Calculations on Si on Al's site in IrAl (Pm-3m) with PBEsol on r²SCAN geometries (remark: not checked against measurements) yield a solution energy (against bulk Si and bulk Al) of 1.23 eV.

Calculations on C at an interstitial site in antiferroelectric PbZrO3 with r²SCAN with HSE06 band edges (remark: a lower state may be missing; the host's gap is unsure) yield a transition level above valence band (+4/-2) of 2.47 eV and a transition level below conduction band (+4/-2) of 1.38 eV.

Calculations on the band of the symmetric C-H stretch of CH3 bonded to C (the lower in wavenumber of 2 such; one mode per cell) at the reacting site before the step ZnEt* → Zn* + Et* (earlier: ZnEt2 dissociates at its bond to Et) on pristine Ir(111) slab (computational cell 1.0 nm² in area) with rev-vdW-DF2 (remark: such values missed their lab check in r2SCAN+rVV10) yield a harmonic wavenumber of 2868 cm-1.

Calculations on an MFM capacitor at 0 V (ferroelectric: tetragonal P4mm PbTiO3 (001), both electrodes: Pt (001)) (17 cation planes thick, ending in PbO, fcc Pt strained to fit the film, abrupt single-domain model, with Ba in place of all the outermost cations at its top interface, polarized toward the top interface, at the interface that the polarization points toward) with r²SCAN+rVV10 (remark: not checked against measurements) yield a distance from the film's outermost cations to the electrode's first plane of 2.99 Å, a buckling of the electrode's first plane of 0.03 Å, a Bader charge of the nearer half of the electrode of -2.90 e/nm², a mean Bader charge of the film's outermost O of -1.24 e and a greatest height of the film's O beyond its outermost cations of -0.50 Å.

With DLPNO-CCSD(T)/CBS//B3LYP-D4 plus ωB97M-V/SMD solvation, we obtain for the In-As hydrolysis step in acidic wet etching of InAs (modeled by the In(OH)2(H2O)-AsH2 cluster) with aqueous H3O⁺ (3 additional explicit water molecules, 1 M etchant, hydrolysis) (remark: this method missed its lab check; the metal has fewer neighbors than in many solids, so may react far more easily than its film; the metal may hold too few waters; ωB97M-V's barriers on metals are below measured ones) a log10 of the Eyring rate per bond in s⁻¹ (25 °C, 1 mol/L of etchant) of -5.9.

With BEEF-vdW on rescaled rev-vdW-DF2 geometries, we obtain for outward S diffusion at PtSi(011) (Si-terminated) (a, b, c labelled so that b < a < c, 1.3 S atoms per square nanometre, from the lowest-energy site no deeper than 2.37 Å to the lowest-energy site on the surface) (remark: not checked against measurements; a host atom moved far off its site; metastable, as a structure with a displaced host atom lies lower; the saddle leads to a state with a displaced host atom) an overall barrier (without zero-point energy) of 0.06 eV.

Calculations on the complex formed by a Hf dopant on an Al site and a Hf dopant on an Al site in α-Al2O3 (charge -1, spin 1/2, about Ci symmetry, nucleus: O with 3 Al at 1.83 to 2.11 Å and 1 Hf at 2.13 Å, 2.13 Å from the atom with the most spin, mean of 2 alike) with HSE yield an isotropic ¹⁷O hyperfine coupling a of -5.10 MHz, an axial ¹⁷O hyperfine coupling b (A∥ = a + 2b) of -4.24 MHz, a quadrupole coupling eQVzz/h of ¹⁷O of 2.77 MHz, a field-gradient asymmetry η of 0.61, a net spin on the atom (in its Voronoi cell) of 0.051 electrons and a net s spin on the atom (in its PAW sphere) of 0.001 electrons.

With GGA-PBEsol, we obtain for the band of the O-H stretch of weakly hydrogen-bonded OH bonded to Si (the higher in wavenumber of 2 such; 2 modes per cell) at the reacting site after the step O-MoOCl3* + H → O-MoOCl2* + HCl (earlier: MoOCl4 binds at O-H and loses Cl as HCl) on (101) surface of α-cristobalite SiO2 with 4.9 Q³ silanols/nm² (computational cell 1.6 nm² in area) (remark: such values missed their lab check in r2SCAN+rVV10; the product may have lower forms) a harmonic wavenumber (intensity-weighted mean) of 3574 cm-1.

With r²SCAN with HSE06 band edges, we obtain for a Pt dopant on an Al site in ordered Sc0.125Al0.875N (#8) (ordered compound, not a random alloy, Wyckoff site 2a, 4 × N at d_avg = 1.91 Å) (remark: spin-orbit coupling matters here, and is left out; less sure for a partly filled d or f shell; the host's gap may be too narrow) a transition level above valence band (-1/-2) of 3.39 eV and a transition level below conduction band (-1/-2) of 1.96 eV.

Calculations on an O atom (bonded to 2 Ga and 1 Zn; 2.72 Å from the defect) at interstitial H (charge -1; as H on metal; nearest metals Ga at 1.5 Å, Ga at 2.5 Å, Ga at 2.8 Å, Ga at 3.0 Å and Ga at 3.1 Å) in amorphous gallium zinc oxide with an atomic Ga:Zn ratio of 2:1 with LAK on r²SCAN geometries (remark: such values missed their lab check; a learned potential made the glass; usually not the lowest form at this charge) yield a quadrupole coupling C_Q of ¹⁷O of 6.18 MHz.

With rev-vdW-DF2, we obtain for the band of the W-O stretch of O bonded to Mo and three W (mixed with the Mo-O stretch of O bonded to Mo and three W; the 2nd highest in wavenumber of 3 such; 2 modes per cell) at the reacting site after the step MoO2Cl* → MoO2* + Cl* (earlier: MoO2Cl2 dissociates at its bond to Cl) on pristine W(110) slab (computational cell 1.1 nm² in area) (remark: such values missed their lab check in r2SCAN+rVV10; other bonds also changed, which the equation doesn't show; the product may have lower forms) a harmonic wavenumber (intensity-weighted mean) of 388 cm-1.

With r²SCAN+rVV10, we obtain for originally bare ZrN(100) in which 9.5 N per nm² were replaced by 2 O apiece (periodic surface cell, 0.84 nm² in area) (remark: a rebuilt layer, which a real surface needn't reach; the slab may be too thin) a number of broken back bonds in the cell of 5.

With optB88-vdW//rev-vdW-DF2, we obtain for the reaction Hf(NH3)Cp2Cl* → Hf(NH2)Cp2Cl* + H* on Hf/N-terminated HfN(100) (remark: this method puts whole depositions too far uphill) a reaction energy (each species adsorbed separately) of -2.59 eV.

With RPBE//rev-vdW-DF2, we obtain for CH3CH(CH3)OH* → CH3C(CH3)OH* + H* on Cp-precovered Ru(0001) (1.9 Cp/nm²) (slab area 1.59 × 10⁻¹⁴ cm² per cell) (remark: any barrier to entering the layer is left out) an energy of the transition state relative to the gas-phase reactant of 1.61 eV.

Calculations on CH adsorbed on Si-terminated tetragonal WSi2(112) precovered with 12.1 N per nm² (1.24 nm² cell) with optB88-vdW//rev-vdW-DF2 (remark: the same calculation in rev-vdW-DF2 missed its lab check on clean surfaces; the surface itself rearranges; the layer rearranges into a higher form than its reference, and a lower one may exist; the layer has a lower arrangement that the search missed; may include a further rebuilding of the surface) yield a formation energy (against CH4(g) and H2(g)) of 0.90 eV and a change in adsorption energy from the clean surface (positive if weaker) of 0.15 eV.

With HSE06-D3(BJ)//r²SCAN+rVV10, we obtain for the reaction O-H* + InMe2(dmp) → O-InMe(dmp)* + CH4 (first ligand exchange; dmp = 3-dimethylaminopropyl) on a-InGaZnO4 surface with an areal OH density of 6.9 × 10¹⁴ cm⁻² (simulation box cross-sectional area: 1.16 nm2) (remark: one patch of a glass that a learned potential made) a computed gap of the thin slab with its surface states (before the step) of 3.00 eV, a highest occupied level of the slab (before the step, relative to vacuum) of -6.69 eV, a lowest unoccupied level of the slab (before the step, relative to vacuum) of -3.68 eV, a computed gap of the thin slab with its surface states (at the transition state) of 2.45 eV, a computed gap of the thin slab with its surface states (after the step, with any gaseous product gone) of 2.80 eV and a highest occupied level of the slab (after the step, with any gaseous product gone, relative to vacuum) of -5.93 eV.

Calculations on the complex formed by a P dopant on a Si site and a S dopant on a C site in 4H-SiC (charge-state-specific ground-state geometry) with HSE (remark: the pair may not be bound; not checked against measurements) yield a transition level above the valence band top at a hydrostatic volume change of -1.5% (+3/+2) of 1.322 eV, a transition level above the valence band top at a hydrostatic volume change of +1.5% (+3/+2) of 1.275 eV, a transition level above the valence band top at -2% biaxial strain in the (001) plane (+3/+2) of 1.288 eV, a transition level above the valence band top at +2% biaxial strain in the (001) plane (+3/+2) of 1.112 eV, a transition level above the valence band top at -1% strain under uniaxial stress along [100] in the most favourable orientation (+3/+2) of 1.224 eV and a transition level above the valence band top at +1% strain under uniaxial stress along [100] in the most favourable orientation (+3/+2) of 1.232 eV.

Calculations on an O atom (bonded to 1 Ga and 3 Zn; 3.79 Å from the defect) at an O vacancy (charge 0; the missing O was bonded to 1 Ga and 3 Zn; nearest metals Zn at 1.4 Å, Zn at 1.8 Å, Zn at 1.8 Å, Ga at 3.2 Å and Zn at 3.2 Å) in amorphous gallium zinc oxide with an atomic Ga:Zn ratio of 1:2 with r²SCAN (remark: not checked against measurements; a learned potential made the glass; includes a lasting rearrangement of the glass; with the core hole its sign may differ) yield an initial-state O 1s binding-energy shift (relative to its element's mean in the defect-free film) of -0.02 eV and an initial-state O 1s binding-energy shift (relative to the same atom without the defect) of -0.16 eV.

Calculations on the complex formed by a Ca dopant on a Hf site and H at an interstitial site in monoclinic HfO2 (q = -1) with r²SCAN (remark: such values missed their lab check) yield an initial-state O 1s binding-energy shift from the perfect crystal (one atom 3.2 Å from the defect's centre, the lower in value of 2 sorts there) of -0.49 eV, an initial-state O 1s binding-energy shift from the perfect crystal (mean over 2 atoms 3.2 Å from the defect's centre, the higher in value of 2 sorts there) of -0.13 eV and an initial-state O 1s binding-energy shift from the perfect crystal (one atom 3.5 Å from the defect's centre) of -0.11 eV.

Calculations on a surface Ge atom (bonded to 3 Ge, and to Ti of the adsorbate; 0.3 Å below the adsorbate-free surface's top heavy atom) beside intact adsorbed Ti(NMe2)4 on adsorbate-free Ge(100) with buckled Ge-Ge dimers in a p(2×2) arrangement (adsorbed at a surface density of 0.78 × 10¹⁴ per cm²) with PBEsol ΔSCF on r²SCAN+rVV10 geometries (remark: its lab check passed, but had no case like this; a 3p hole stands in for the 3d one) yield a core-level Ge 3d5/2 binding energy (from the vacuum level of the adsorbate-free surface, calibrated to one measured line) of 33.30 eV and a core-level Ge 3d5/2 binding-energy shift (relative to the substrate's own line) of -0.53 eV.

Calculations on a bilayer of SnSSe (S-Sn-Se from the bottom) on ZrS2 midway between AbC AcB and AbC BaC stacking (sites lettered from the bottom, anions in capitals, strained to a common lattice) with HSE06-D3(BJ) on r²SCAN+rVV10 geometries (remark: not checked against measurements) yield an electrostatic potential step (vacuum above minus below) of 321.1 mV.

Calculations on a surface O atom (bonded to 3 La, and to Si of the adsorbate; 0.5 Å above the adsorbate-free surface's top heavy atom) beside reacted SiHMe3 (split into C3H9Si (on O) and H (on La)) on adsorbate-free hexagonal La2O3(0001) (adsorbed at a surface density of 0.83 × 10¹⁴ per cm²) with HSE06 ΔSCF on r²SCAN+rVV10 geometries (remark: its lab check passed, but had no case like this; the substrate's O line converged slowly; other products may be lower; a little less sure, as it converged slowly) yield a core-level O 1s binding-energy shift (relative to the substrate's own line) of 2.02 eV.

With r²SCAN, we obtain for a Zn atom (neighbours O at 1.88, 1.97, 2.05, 2.08 and 2.50 Å; nearest metal In at 2.91 Å) in amorphous In-Ga-Zn oxide (In:Ga:Zn = 2:3:1) (defect-free, quenched sample 4) (remark: not checked against measurements; a learned potential made the glass) an initial-state Zn 1s binding-energy shift (relative to its element's mean in the defect-free film) of 0.18 eV.

Calculations on the etch step (*N)3Si(NH2) + HF(g) + H2O(g) → (*N)2SiF(NH2) + *NH + H2O(g) (HF breaking the Si-N back bond, with H2O as the proton's relay) on amorphous Si3N4 with 4.3 NH2 and 4.3 NH per nm² (at the Si that starts bonded to N at 1.72, N at 1.75, N at 1.77 and N at 1.77 Å, whose 1.77 Å bond breaks, 1.16 nm² cell) with r²SCAN+rVV10 (remark: this method missed its lab check on barriers; a higher saddle may lie on the way; a lower path may exist; its edge-sharing tetrahedra may be unusually reactive; one patch of a glass that a learned potential made; one site of one small amorphous model; the product has a lower form; the surface is metastable, as it has a lower form) yield a reverse barrier (from the adsorbed products) of 1.97 eV.

With HSE, we obtain for Be on Ga's site in beta-Ga2O3 (C2/m) (charge +1, spin 1, on the Ga site with 4 O at a mean 1.84 Å, about C1 symmetry) (remark: a lower, rearranged state exists) a net spin on all the Be atoms of -0.01 electrons, a net spin on all the Ga atoms of -0.04 electrons and a net spin on all the O atoms of 2.05 electrons.

Calculations on an O atom (of a hydroxyl; neighbours Zn at 2.25 Å (which has 4 O), In at 2.25 Å (4 O), In at 2.40 Å (6 O); H at 0.973 Å; 0.97 Å from the defect) at interstitial H (charge -1; as a hydroxyl; nearest metals Zn at 2.5 Å, Zn at 2.7 Å, In at 2.8 Å, In at 2.8 Å and In at 2.9 Å) in amorphous indium zinc oxide with an atomic In:Zn ratio of 5:1 with r²SCAN (remark: not checked against measurements; a learned potential made the glass; it may ionize in a larger cell; metals trap two of the electrons, and in HSE06 such forms are almost never as stable as charge +1; without the cell's charged background, about 0.2 eV higher per unit of positive charge; with the core hole its sign may differ) yield an initial-state O 1s binding-energy shift (relative to its element's mean in the defect-free film) of 0.96 eV and an initial-state O 1s binding-energy shift (relative to the same atom without the defect) of 0.52 eV.

With LDA on r²SCAN+rVV10 geometries, we obtain for a shorted capacitor of wurtzite Al0.67Sc0.33N (0001) between a molybdenum (110) bottom electrode and an aluminum (111) top electrode (8 cation planes thick, ordered alloy with zigzag chains of the rarer cation, bcc Mo and fcc Al strained to fit the film, abrupt single-domain model) (remark: not checked against measurements; an electrode reconstructed; such voltages were far off in lab checks, mostly with the wrong sign) a built-in voltage (top electron barrier minus bottom, at zero displacement field) of -0.20 V.

With HISS + transition-state theory with a kT/h prefactor, we obtain for a Si dangling bond (backed by three O) near the interface of SiO2 on the polar faces of 4H-SiC (4.6 Å into the amorphous SiO2 from interface 1, the Si face, (0001), of 4H-SiC against SiO2, total charge 0, reaction: Si-H + H2S → Si-SH + H2) (remark: one path at one site in one model; an end point may not be fully relaxed; the path dips below its end; the products have a lower arrangement; not checked against measurements) a log10 of the zero-point-corrected reverse rate per second (at 125 °C) of -17.8 and a log10 of the zero-point-corrected reverse rate per second (at 400 °C) of -5.0.

With LDA on r²SCAN+rVV10 geometries, we obtain for a free-standing (100) film of 6 cation layers cut from polar orthorhombic (Pca21) ZrO2 (polar axis c, 1×2 cell, bare, doped with 1 N for O and 1 F for O per 51 Å² cell, dopants in the outermost cation layer) (remark: not checked against measurements) a solution energy (taking up HF and NH3 and giving off H2O) of 0.942 eV per N and a change on doping in the vacuum-level step (face near the dopants minus far face) of -0.38 eV.

Calculations on Si_In-substituted γ-InSe (R3m) at an Si fraction of 3.12% on the In site, 5.3×10²⁰ cm⁻³ (bulk, neutral dopants in a periodic supercell, site with 3 Se and 1 In neighbors above the layer midplane (along z), pristine r2SCAN+rVV10 lattice constants, 3m site symmetry, SOC neglected) with TASK on r²SCAN+rVV10 geometries (remark: the same calculation in HSE06 missed its lab check; another form is close in energy, and other methods may prefer it; the sampled k-points may miss some valleys) yield an optical effective mass of the electrons of 0.449 m_e and a unscreened plasma energy of 1.28 eV.

With ωB97X-D3(BJ), we obtain for the gas-phase insertion SiH(N(CH3)2)3 + SiF2 → CH3N(CH3)Si(N(CH3)2)(SiHF2)N(CH3)CH3 a Si-H distance (reacting bond in the first reactant) of 1.49 Å, a Si-H Mayer bond order (reacting bond in the first reactant) of 0.97 and a Hirshfeld charge on the Si in the first reactant of 0.41 e.

Calculations on ZrS2 (#164) (1T polytype, shear on the (0001) plane along [1-100], all other stress components relaxed) with rev-vdW-DF2 (remark: not checked against measurements; the indices depend on the axes' setting, which may be turned 180° about c from the usual one) yield an engineering shear strain at the peak stress of 8.8 %.